With RPBE, we obtain for diffusion of the pair of substitutional Sn and a vacancy on Al sites along the Σ5 (310)[001] symmetric tilt grain boundary in θ-CuAl2 (remark: not checked against measurements) an E_segr vs the same defect in bulk CuAl₂ (<0 = bound) of -0.97 eV.